At the r2SCAN+rVV10 level, Tl2Po5 [C2/m] shows a density of states at the Fermi level with spin-orbit coupling of 0.40 per eV per atom.